First-principles data

Task: estimate the transition-state theory with Eckart tunneling on ωB97M-V//ωB97X-D3(BJ) result for the exchange reaction RhCl3(g) + SiH(CH3)3(g) → RhHCl2(g) + SiCl(CH3)3(g) (remark: not checked against measurements; in ωB97M-V at 300 °C it's limited by collisions, so only an upper bound; a ground state's spin is unsure; needs a change of spin, so may be far slower; overstated, as the saddle lies below the reactants).
Answer: decadic logarithm of the fraction of reactive collisions for the singlet pathway in the infinite-pressure limit at 100 °C 0.0, decadic logarithm of the fraction of reactive collisions for the singlet pathway in the infinite-pressure limit at 200 °C 0.0, decadic logarithm of the fraction of reactive collisions for the singlet pathway in the infinite-pressure limit at 300 °C 0.0 and decadic logarithm of the fraction of reactive collisions for the singlet pathway in the infinite-pressure limit at 400 °C 0.0

Task: estimate the optB88-vdW//rev-vdW-DF2 result for the reaction Al(CH3CH(CH2)CH3)(hfac)* → Al(CH3CH(CH2)CH3)* + hfac* on Al/Cu-terminated θ-CuAl2(101) (hfac: hexafluoroacetylacetonate) (remark: the same calculation in rev-vdW-DF2 missed its lab check; the saddle has no imaginary mode on a rigid slab).
Answer: activation energy from the adsorbed reactant 1.39 eV

Q: What does optB88-vdW on rev-vdW-DF2 geometries give for an ordered monolayer of the silanetriol C10H7F17O3Si (O-H* + R-Si(OH)3 → O-Si(OH)2R* + H2O, R = 1H,1H,2H,2H-perfluorodecyl) on hydroxylated m-HfO2(001), 7.6 bridging OH groups per nm² (areal density 3.79 nm⁻², 1-molecule supercell) (remark: not checked against measurements; the silanes aren't cross-linked)?
A: The ΔE_rxn per molecule (vs uncoated surface + gas, negative if favourable) is -2.39 eV.

Task: estimate the RPBE ΔSCF on r²SCAN+rVV10 geometries result for a C atom (bonded to 2 H and 2 C; one of 2 alike) of intact adsorbed Ru(EtCp)2 on bare Cu(100) (coverage 0.99 per nm²) (remark: its lab check passed, but had no case like this; partly dissociated, with a bond stretched by over 18%).
Answer: C 1s BE (vs. EF, one-point calibration to experiment) 285.12 eV

Q: What does binary-encounter-Bethe (BEB) theory on G0W0 levels//ωB97X-D3(BJ) give for gaseous BCl(NMe2) (name: chloro(dimethylamido)boron) (remark: not checked against measurements)?
A: The 10 eV total electron ionisation (EI) cross-section is 0.224 Å², the 12 eV total electron ionisation (EI) cross-section is 0.691 Å², the 15 eV total electron ionisation (EI) cross-section is 1.98 Å², the 20 eV total electron ionisation (EI) cross-section is 5.00 Å², the 30 eV total electron ionisation (EI) cross-section is 9.36 Å² and the 50 eV total electron ionisation (EI) cross-section is 12.9 Å².

Task: estimate the r²SCAN result for Nb migration by the vacancy mechanism in RuAl (Pm-3m) (starting from Nb on Ru's site and a vacancy of Ru, whose lowest pair has Nb moved to Al's site) (remark: not checked against measurements; the host rearranges differently round the pair and the lone vacancy).
Answer: impurity–vacancy binding energy (positive if attractive) 0.66 eV

Q: What does HSE06 on r²SCAN geometries give for a Zn atom (bonded to 4 O; 2.47 Å from the defect) at interstitial H (charge -1; as a hydroxyl; nearest metals Zn at 2.5 Å, Zn at 2.6 Å, Zn at 2.6 Å, Zn at 2.6 Å and In at 2.7 Å) in amorphous oxide with a metal composition of In:Ga:Zn = 1:1:2 (remark: such values missed their lab check; a learned potential made the glass; it may ionize in a larger cell; metals trap two of the electrons, and in HSE06 such forms are almost never as stable as charge +1; includes a lasting rearrangement of the glass; the sign means little, as η is near 1)?
A: The C_Q(⁶⁷Zn) is 24.4 MHz.

Q: What does LAK on r²SCAN geometries give for a Zn atom (bonded to 4 O; 3.03 Å from the defect) at an O vacancy holding one H (charge -1; as H on metal; the missing O was bonded to 2 In and 2 Zn; nearest metals Zn at 1.8 Å, In at 1.9 Å, In at 1.9 Å, Zn at 2.5 Å and Zn at 3.1 Å) in amorphous oxide with a metal composition of In:Ga:Zn = 5:1:6 (remark: such values missed their lab check; a learned potential made the glass; the structure isn't a minimum in HSE06; metals trap two of the electrons, and in HSE06 such forms are almost never as stable as charge +1)?
A: The C_Q(⁶⁷Zn) is -20.7 MHz.